Computed values

- S7Si2Y2 (No. 12): DFT-r2SCAN min. optical phonon freq. at Γ (imag. as negative) -154.1 cm⁻¹, average ε_∞ 5.434, static refractive index n(0) averaged over directions 2.331
- MoSi2-type AlAu2, +1% (001) biaxial strain, out-of-plane dimension fixed: HSE12 min. optical phonon freq. at Γ (imag. as negative) 83.86 cm⁻¹
- AgBaGeSr (No. 160): DFT-PBEsol min. optical phonon freq. at Γ (imag. as negative) 64.64 cm⁻¹
- Cd2MgO4Zn (No. 156): DFT-PBEsol min. optical phonon freq. at Γ (imag. as negative) 36.73 cm⁻¹, directionally averaged lattice thermal conductivity κ_L at 300 K 8.378 W m-1 K-1, basal-plane (⊥ c) lattice thermal conductivity at T = 300 K 10.48 W m-1 K-1, mean κ_lat of the monoisotopic crystal at T = 300 K 8.667 W m-1 K-1
- BeO (P42/mnm), -1.2% biaxial strain in the (100) plane: DFT-r2SCAN min. optical phonon freq. at Γ (imag. as negative) 186.1 cm⁻¹, directionally averaged lattice thermal conductivity κ_L at 300 K 212.1 W m-1 K-1, basal-plane (⊥ c) lattice thermal conductivity at T = 300 K 165.0 W m-1 K-1, lattice thermal conductivity parallel to c (300 K) 306.3 W m-1 K-1, mean κ_lat of the monoisotopic crystal at T = 300 K 214.1 W m-1 K-1; vs lab value: unstrained BeO (P63mc): thermal conductivity 250 W/(m K) (substrate), thermal conductivity 2.5 W/(cm K) (approximate); unstrained BeO (bromellite, P63mc): thermal conductivity 370 W/(m K) (in the basal plane)
- Hf2PtS5Se (P3m1), -1% uniaxial strain along [1-100]: PET-MAD-S 1.6+D3(BJ) (machine-learned potential) min. optical phonon freq. at Γ (imag. as negative) 21.39 cm⁻¹
- YCo2P2 (I4/mmm), -0.8% biaxial strain in the (100) plane: DFT-PBEsol min. optical phonon freq. at Γ (imag. as negative) 178.9 cm⁻¹
- Pt3RhCu2Al6 (I4mm), +2% biaxial strain in the (001) plane, other dimensions held: DFT-PBEsol min. optical phonon freq. at Γ (imag. as negative) 31.11 cm⁻¹